Ba1 Zn2 [No. 15], DFT structure at the r2SCAN level, a axis longest and c shortest
functional: HSE06 + Boltzmann transport with a constant mean free path
remark: the same calculation in r2SCAN missed its lab check; in the main functional it relaxed into a higher symmetry; the mean Hall coefficient's sign depends on the scattering that is assumed
apparent carrier density from the size of the mean Hall coefficient at 295 K: 1.27 ×10²² cm⁻³
Hall mobility at 295 K per nm of mean free path: 2.32 cm²/(V s)

t-HfO2 (101) slab in vacuum (P42/nmc, 8 cation layers), both surfaces with 4 × (2 F in place of one O) per 45 Å² cell each, indexed to a 3.6 Å × 3.6 Å × 5.2 Å cell
functional: r2SCAN+rVV10
remark: not checked against measurements; it may have no barrier to the lower form; only metastable
change from the bulk in the spacing between cation layers 7 and 8 (counted from the face with the higher vacuum level): 8.7 %

Cr_S defect in a free-standing 2H-WS2 monolayer
functional: rev-vdW-DF2
remark: such values missed their lab check
transition level above valence band (+1/0): 0.19 eV
transition level below conduction band (+1/0): 1.67 eV
transition level relative to the vacuum level (+1/0): -5.74 eV
transition level above valence band (0/-1): 1.30 eV
transition level below conduction band (0/-1): 0.57 eV
transition level relative to the vacuum level (0/-1): -4.63 eV

model 2 of the SiO2/Si(001) interface, Si atom (bonded to 2 O at 1.59 to 1.61 Å, 1 Cl at 2.10 Å and 1 Si at 2.38 Å; bonded to the added Cl; 0.6 Å into the Si from the interface) at a regular Si-Si bond with added H and Cl (charge 0; 1.0 Å into the Si from the interface) in a stack
functional: PBEsol ΔSCF on HSE06 geometries
remark: atoms' shifts narrowly missed their lab check; one small model of the interface; the frozen core made Si's shifts 12% too large in test molecules
core-level Si 2p binding-energy shift (relative to the same atom without the defect): 0.90 eV
initial-state part of the Si 2p shift (relative to the same atom without the defect): 0.62 eV
final-state (screening) part of the Si 2p shift (relative to the same atom without the defect): 0.28 eV

anatase titanium dioxide, defect pair of a missing Ti atom and a H interstitial defect (V_{Ti}–H_{i}), q = -3, point group C1
functional: PBEsol at r2SCAN's lattice
bond length H-O (at the defect): 1.017 Å
distance H···O (to the nearest acceptor that the defect's H faces): 1.609 Å

pseudomorphic Au on Fe(100), 3 monolayers
functional: r2SCAN+rVV10
work function: 5.31 eV
shortest distance from the first layer to substrate Fe: 2.69 Å
Bader charge per atom of the first layer: -0.33 e
magnitude of the top layer's Hirshfeld spin moment per atom: 0.02 μB
top layer's d-band centre relative to the Fermi level: -3.50 eV

Sc–Ta pair (neutral atoms, isolated), zero of energy at infinitely separated atoms, lowest electronic state obtained
functional: scalar-relativistic MP2
remark: not checked against measurements; lacks spin-orbit coupling, which matters here; far from CCSD(T), as second order isn't enough
interaction energy (1.4 Å apart): 17.47 eV
interaction energy (1.5 Å apart): 9.283 eV
interaction energy (1.6 Å apart): 4.286 eV

amorphous 1:2:1 indium-gallium-zinc oxide, In atom (with a share of the trapped electrons; neighbours O at 2.09, 2.10, 2.17 and 2.62 Å; nearest metal In at 2.73 Å; 3.89 Å from the defect) at an O vacancy holding one H (charge -1; as H on metal; the missing O was bonded to 1 Ga and 3 Zn; nearest metals Zn at 1.7 Å, Zn at 1.8 Å, Zn at 2.3 Å, Ga at 2.8 Å and In at 3.5 Å)
functional: r2SCAN ΔSCF
remark: not checked against measurements; a learned potential made the glass; metals trap two of the electrons, and in HSE06 such forms are almost never as stable as charge +1; without the cell's charged background, about 0.2 eV higher per unit of positive charge
core-level In 3d binding-energy shift (relative to its element's mean in the defect-free film): -0.43 eV

loss of one I atom from adsorbed WI2 to the surface, forming WI* and I*, on Si-terminated WSi2(112) in the tetragonal phase
functional: RPBE//rev-vdW-DF2
remark: this method puts whole depositions too far uphill
reaction energy (each species adsorbed separately): -0.27 eV

antiparallel bilayer of GaSe in AbbA BaaB stacking, registry given bottom first, anions in caps
functional: rev-vdW-DF2
remark: not checked against measurements
valence band maximum relative to the vacuum above: -5.685 eV
conduction band minimum relative to the vacuum above: -4.295 eV

complex formed between Si(CH3)3(OCH3) and HOSiH2OSiH2OH in the gas phase before they react to yield Si(CH3)3(OSiH2OSiH2OH) and CH3OH, singlet; path: proton relay through the neighboring OH; second reactant: a molecular model of a pair of neighbouring silanols; surface modeled: silica
functional: ωB97X-D3(BJ)
entropy at 298 K and 1 bar relative to the separated reactants: -185.7 J/(mol K)
total Hirshfeld charge on the first reactant's atoms: 0.18 e

NbCl5 over Ir(111) partly covered by a (2×2) O adlayer of one-quarter monolayer in fcc threefold hollows, adsorbed without dissociation, 0.98/nm²
functional: r2SCAN+rVV10
remark: partly dissociated, with a bond stretched by over 18%; at best metastable, as a reacted form is lower in r2SCAN+rVV10; a bond of the surface opens
deformation energy of the surface: 2.00 eV
deformation energy of the adsorbate: 2.48 eV
interaction energy of the deformed adsorbate and surface: -7.40 eV
nonlocal dispersion term of the adsorption energy: -0.72 eV
zero-point energy change on adsorption: 0.03 eV
highest harmonic wavenumber of the adsorbate: 410 cm-1

germanium (100)-(2×1) whose dimers each hold one SH and one hydrogen, with all SH on the same side of the row, etch step (*Ge)2(*GeH)Ge(SH) + HF(g) + HF(g) → (*Ge)2(*GeH)GeF + HF(g) + H2S(g) (HF replacing SH, with a second HF as the proton's relay), at a site where one Ge atom starts bonded to S at 2.26, Ge at 2.45, Ge at 2.46, Ge at 2.50 Å, 1.28 nm² cell
functional: transition-state theory on r2SCAN+rVV10
remark: this method missed its lab check on barriers; the products lie above the transition state
log10 of the rate constant of crossing the barrier in s⁻¹ (from the adsorbed state, 25 °C): -0.7
log10 of the rate constant of crossing the barrier in s⁻¹ (from the adsorbed state, 250 °C): 4.7
log10 of the rate constant of crossing the barrier in s⁻¹ (from the adsorbed state, 600 °C): 7.6

amorphous In-Ga-Zn oxide (In:Ga:Zn = 3:1:1), In atom (neighbours O at 2.09, 2.12, 2.19, 2.21, 2.26 and 2.31 Å; nearest metal In at 3.16 Å; 2.73 Å from the defect) at interstitial H (charge +1; as a hydroxyl; nearest metals In at 2.5 Å, Ga at 2.6 Å, In at 2.7 Å, In at 2.7 Å and In at 2.8 Å)
functional: r2SCAN
remark: not checked against measurements; a learned potential made the glass; without the cell's charged background, about 0.2 eV higher per unit of positive charge; with the core hole its sign may differ
initial-state In 1s binding-energy shift (relative to its element's mean in the defect-free film): 0.08 eV
initial-state In 1s binding-energy shift (relative to the same atom without the defect): 0.34 eV

Ru(C2H5)Cp(CO)2 adsorbed on Ru(0001) precovered with 7.5 H per nm², 1.59 nm² cell
functional: RPBE//rev-vdW-DF2
remark: the same calculation in rev-vdW-DF2 missed its lab check on clean surfaces
adsorption energy (negative if bound): -0.04 eV
change in adsorption energy from the clean surface (positive if weaker): 0.30 eV

clean W(110), reaction Hf(NMe2)4 → C8H23HfN4* + H* (by C-H scission; Hf(NMe2)4 = tetrakis(dimethylamido)hafnium) at a full inhibitor layer of iodoethane (bound by EtI → C2H4* + I* + ½ H2; 2.7 per nm²), less one molecule per cell,, supercell area 1.48 nm², p_gas = 10 Pa
functional: transition-state theory on r2SCAN+rVV10
remark: not checked against measurements; the inhibitors move aside, over an unknown barrier; the reference layer relaxed to a lower form; with estimated vibrations
Arrhenius activation energy of the reaction from the adsorbed state (250 °C): 0.55 eV
log10 of the prefactor of the reaction from the adsorbed state in s⁻¹ (250 °C): 8.5
log10 of the rate constant of the reaction from the adsorbed state in s⁻¹ (250 °C): 3.2
log10 of the reverse rate constant in s⁻¹ (250 °C): -1.8
log10 of the reaction probability per collision (250 °C): -6.8

zinc oxide, Se atom occupying an O lattice site (Se_{O}), charge +1, spin 1/2, about C1 symmetry, nucleus: Zn with 3 O at 1.92 to 1.93 Å and 1 Se at 2.49 Å, 2.49 Å from the atom with the most spin
functional: HSE06
quadrupole coupling eQVzz/h of ⁶⁷Zn: 47.6 MHz
field-gradient asymmetry η: 0.11
net spin on the atom (in its Voronoi cell): 0.060 electrons
net s spin on the atom (in its PAW sphere): -0.009 electrons
net p spin on the atom (in its PAW sphere): 0.010 electrons
net d spin on the atom (in its PAW sphere): 0.039 electrons

amorphous In-Ga-Zn oxide (In:Ga:Zn = 2:1:3), O vacancy (charge +1; the missing O was bonded to 2 In and 2 Zn; nearest metals In at 1.9 Å, Zn at 2.1 Å, In at 2.4 Å, Zn at 2.5 Å and Zn at 3.5 Å)
functional: HSE06
remark: not checked against measurements; a learned potential made the glass
energy relative to the mean of the two neighbouring charge states (positive if this form is never stable): 0.16 eV

amorphous In-Ga-Zn oxide (In:Ga:Zn = 1:3:6), O atom (bonded to 1 Ga and 3 Zn; 2.58 Å from the defect) at an O vacancy holding two H (charge +2; as one H on metal and a hydroxyl; the missing O was bonded to 1 Ga and 3 Zn; nearest metals Ga at 1.8 Å, Zn at 2.1 Å, Zn at 2.3 Å, Zn at 2.8 Å and Zn at 3.3 Å)
functional: HSE06 on r2SCAN geometries
remark: such values missed their lab check; a learned potential made the glass; the structure isn't a minimum in HSE06
quadrupole coupling C_Q of ¹⁷O: 3.95 MHz

α-Al2O3 [R-3c], Mg on Al's site next to a vacancy of O, charge 0, spin 1/2, about C1 symmetry, nucleus: Al with 5 O at 1.80 to 1.96 Å, 2.91 Å from the atom with the most spin
functional: PBEsol on HSE06 geometries
remark: the isotropic part lacks core polarization
isotropic ²⁷Al hyperfine coupling a: 64.0 MHz
axial ²⁷Al hyperfine coupling b (A∥ = a + 2b): 8.07 MHz

silicon, defect pair of a substitutional Bi dopant and a substitutional Zn dopant (Bi_{Si}–Zn_{Si}), μ_tot(q = 0) = 1 μB, μ_tot(q = -1) = 0 μB
functional: HSE06
remark: such values missed their lab check
relaxation energy (charge 0, from the geometry of charge -1): 0.08 eV
Huang Rhys factor (charge 0, from the geometry of charge -1): 3.7
effective phonon energy (charge 0, along the 0/-1 configuration coordinate): 22 meV
relaxation energy (charge -1, from the geometry of charge 0): 0.13 eV
Huang Rhys factor (charge -1, from the geometry of charge 0): 5.1
effective phonon energy (charge -1, along the 0/-1 configuration coordinate): 26 meV

low-density amorphous InGaZnO4 (4.75 g/cm³), H atom (neighbours Ga at 1.53 Å (which has 3 O); nearest O at 2.40 and 2.64 Å) at interstitial H (charge -1; as H on metal; nearest metals Ga at 1.5 Å, In at 3.0 Å, Ga at 3.2 Å, Ga at 3.4 Å and Ga at 3.5 Å)
functional: HSE06 on r2SCAN geometries
remark: such values missed their lab check, which had only other elements; a learned potential made the glass; usually not the lowest form at this charge
quadrupole coupling C_Q of ²H: 0.077 MHz
field-gradient asymmetry η: 0.04

copper [No. 225], solute Mo on the (111) surface, stepped (557) surface, no reconstruction, 12.4 Å wide terraces, close-packed A steps decorated with one Mo adatom every 7.6 Å
functional: PBEsol
magnetic moment of Mo: 2.8 μB

SiO2 in non-crystalline form, one CO molecule, at rest in the lowest-energy site of one cell, centered 3.05 Å from the nearest atom of the pristine glass, shortest contact C–O 2.99 Å
functional: r2SCAN+rVV10
remark: a learned potential made the glass
harmonic wavenumber of the guest with the glass held still (highest mode): 2160 cm-1
harmonic wavenumber of the guest with the glass held still (2nd highest mode): 150 cm-1
harmonic wavenumber of the guest with the glass held still (3rd highest mode): 140 cm-1
harmonic wavenumber of the guest with the glass held still (4th highest mode): 120 cm-1
harmonic wavenumber of the guest with the glass held still (5th highest mode): 70 cm-1
harmonic wavenumber of the guest with the glass held still (6th highest mode): 50 cm-1

ZrO2:(Ga,Nb) in the polar Pca2₁ phase, on 6.25% and 6.25% of cation sites respectively, unstressed, one Zr28Ga2Nb2O64 SQS, uniform polarization inversion, SA-type oxygen displacement across the cation planes, Pbcm structure on the path
functional: r2SCAN+rVV10
remark: this method missed its lab check; real films switch at far lower fields
intrinsic coercive field from the path's steepest slope (forward): 12.6 MV/cm
intrinsic coercive field from the path's steepest slope (backward): 11.9 MV/cm

Ca-doped, O-deficient anatase TiO2 (1 Ca_Ti + 1 V_O in 12 f.u.), lowest-energy arrangement identified, zero stress, space group Cm (No. 8)
functional: r2SCAN+rVV10
remark: not checked against measurements
effective coordination number of Ca: 5.5
largest displacement of Ca from its ideal site: 0.08 Å
largest displacement of O from its ideal site: 0.67 Å

h-boron nitride, Pd atom occupying a B lattice site (Pd_{B})
functional: DD-RSH-CAM
remark: less sure for a partly filled d or f shell
transition level above valence band (+1/0): 1.88 eV
transition level below conduction band (+1/0): 4.85 eV
transition level above valence band (0/-1): 3.39 eV
transition level below conduction band (0/-1): 3.34 eV
transition level above valence band (-1/-2): 5.12 eV
transition level below conduction band (-1/-2): 1.61 eV

aqueous cleavage of the Si-O bond of Si(OSiH3)(OH)2-OSiH3 (a cluster model of SiO2) by water (helped by NH4⁺), explicit solvation by 3 further H2O, 1 mol dm⁻³ etchant, by an associative mechanism
functional: ωB97M-V/C-PCM//B3LYP-D4
remark: this method missed its lab check
Gibbs energy of the reactant complex relative to the separated reactants (25 °C): 22.2 kJ/mol
Gibbs energy of the first intermediate relative to the separated reactants (adduct, 25 °C): 68.8 kJ/mol
Gibbs energy of the second transition state relative to the separated reactants (H transfer, 25 °C): 103.9 kJ/mol
Gibbs energy of the second intermediate relative to the separated reactants (adduct, 25 °C): 104.8 kJ/mol
Gibbs energy of the third intermediate relative to the separated reactants (adduct, 25 °C): 78.0 kJ/mol
Gibbs energy of the fourth transition state relative to the separated reactants (Si-O breaks, 25 °C): 80.8 kJ/mol

an isolated pair of neutral Mo and Hf atoms, lowest electronic state found, relative to the separate atoms
functional: scalar-relativistic PBE0
remark: not checked against measurements
interaction energy (0.35 Å apart): 10124.6 eV
interaction energy (0.4 Å apart): 6932.8 eV
interaction energy (0.45 Å apart): 4857.6 eV
interaction energy (0.5 Å apart): 3415.5 eV
interaction energy (0.6 Å apart): 1785.9 eV
interaction energy (0.7 Å apart): 1010.0 eV

OSG (SiCOH) with one methyl group per three Si atoms (modeled as Si30C10O55H30), reaction Si-O + NH3 → Si-NH2 + H-O of one molecule with one Si-O bond, at one 1.63 Å bond picked for a low product, with the attacked Si bonded to 3 O and 1 C, and the leaving O to 2 Si at an angle of 151° to the bond, with the molecule beside it, before it reacts
functional: r2SCAN+rVV10
remark: the glass is a bond-switching model
distance from the attacked Si to the leaving O: 1.64 Å
distance from the attacked Si to the molecule's N: 3.79 Å
distance from the molecule's N to the transferred H: 1.02 Å
distance from the leaving O to the transferred H: 2.16 Å

Zn–Ga pair (neutral atoms, isolated), lowest electronic state obtained, classical binary collision, repulsive part of the potential only, energy in the centre-of-mass frame
functional: scalar-relativistic MP2
remark: not checked against measurements; less sure, as one determinant describes the pair poorly
momentum-transfer cross section (at 300 eV): 2.31 Å²

the gas-phase reaction HfCpCl3 + Si(OH)(OSiH3)3 → HfCp(OH)Cl2 + SiCl(OSiH3)3, second reactant: a molecular model of a lone silanol; surface modeled: silica
functional: transition-state theory with Eckart tunneling on PW6B95-D3(BJ)//ωB97X-D3(BJ)
remark: not checked against measurements; another of the model's groups binds in the highest saddle, which may lie too low
log10 of the rate constant in cm³ molecule⁻¹ s⁻¹ (100 °C, high-pressure limit): -22.1
log10 of the rate constant in cm³ molecule⁻¹ s⁻¹ (200 °C, high-pressure limit): -21.5
log10 of the rate constant in cm³ molecule⁻¹ s⁻¹ (300 °C, high-pressure limit): -21.0
log10 of the rate constant in cm³ molecule⁻¹ s⁻¹ (400 °C, high-pressure limit): -20.6